First-principles data

1. the reaction Ru(EtCp)(dmpd)* + O* → Ru(CH3C(CH)CHC(CH2)CH3)(EtCp)* + OH* on Ru(10-15) precovered with 5.9 O per nm², 1.69 nm² cell, dmpd: 2,4-dimethylpentadienyl: harmonic transition-state theory on RPBE//rev-vdW-DF2 (remark: the layer rearranges into a higher form than its reference, and a lower one may exist; the barrier may be far too high, as the path may not begin at the reactant's lowest pose; the search may have missed a lower arrangement of the layer; may be too fast, as any rise to the separated fragments isn't counted) common logarithm of the rate constant of the forward reaction in s⁻¹ per site, at 200 °C and unit coverages -14.8, common logarithm of the rate constant of the forward reaction in s⁻¹ per site, at 300 °C and unit coverages -10.0, common logarithm of the rate constant of the forward reaction in s⁻¹ per site, at 400 °C and unit coverages -6.6
2. α-cristobalite SiO2(101) with 4.9 single silanols per nm², reaction O-AlEt2* + H2O2 → O-AlEt(OOH)* + C2H6 (co-reactant's ligand exchange; following O-H* + AlEt3 → O-AlEt2* + C2H6; the grafted Al is bonded to one O and one OH of the surface), 1.63 nm² cell: r2SCAN+rVV10 (remark: charges from the smooth valence density) effective Bader charge at the TS geometry of the Al atom taking part in the reaction 2.38 e, effective Bader charge at the TS geometry of the C atom taking part in the reaction -0.61 e
3. a shorted capacitor of polar (Pca21) Hf0.5Zr0.5O2 (001) between Mo(110) electrodes, 8 cation planes thick, ordered alloy, bcc Mo strained to fit the film, abrupt single-domain model, polarization counted from cubic fluorite, with Mg in place of all the outermost cations and 1 O removed for each outermost cation at its top interface, polarized toward the top interface, planes counted from the interface that the polarization points away from: r2SCAN+rVV10 (remark: not checked against measurements; the film became distorted at an interface) cation ⟨q_Bader⟩ in cation layer 7 2.65 e, cation ⟨q_Bader⟩ in cation layer 8 1.69 e
4. clean anatase-TiO2(101) slab, N atom (in C8H24N4Ta; bonded to 2 C and Ta) of the adsorbed product of the step Ta(NMe2)5 → Ta(NMe2)4* + NMe2*, adsorbate coverage of 0.86 per nm²: r2SCAN on r2SCAN+rVV10 geometries (remark: the product may have lower forms) net Bader charge of the nitrogen atom in the ground state -1.25 e, Bader charge on core-ionised N, counting the hole's positive charge -1.19 e, Bader electrons gained by the adsorbate upon core-hole creation (overestimates the charge transfer) 0.34
5. I loss from SiH2I2* to give SiH2I* and I* on the Si-terminated (111) facet of NiSi2 already carrying 15.6 Si adatoms per nm², A = 1.15 nm²: harmonic transition-state theory on optB88-vdW//rev-vdW-DF2 (remark: the same calculation in rev-vdW-DF2 missed its lab check on clean surfaces' barriers) log10(k1/s⁻¹), forward step, T = 200 °C 8.3, log10(k1/s⁻¹), forward step, T = 300 °C 9.0, log10(k1/s⁻¹), forward step, T = 400 °C 9.5, log10 γ at 300 °C, γ = reaction probability per gas-surface collision -2.9
6. theta-Al2O3 (C2/m), N on O's site next to interstitial H, charge 0, at a 3-fold site of O, Cs symmetry, atom: the defect's H, with 1 N as neighbours: DFT (r2SCAN) maximum eigenvalue of the atom's 3×3 on-site Hessian block (all other atoms frozen) 44.0 eV/Å², middle eigenvalue of the on-site force-constant matrix with all other atoms held fixed 3.39 eV/Å², on-site IFC (softest axis, other atoms fixed) 2.05 eV/Å², harmonic ZPE(H) − ZPE(D) 91 meV
7. gas-phase dissociation Mg(NH2)(NHtBu)⁻ → Mg(NH2) + NHtBu⁻: ωB97M-V//ωB97X-D3(BJ) (remark: not checked against measurements) E_diss at 0 K 2.79 eV
8. Rh(100) + 3.5 Cl/nm² (adsorbed on the bare surface), removal of one surface atom as Rh(g), cell area 1.15 nm²: RPBE//r2SCAN+rVV10 (remark: not checked against measurements; an upper bound) ΔE_rem (minimum over sites found, any ligands supplied by the surface) 5.16 eV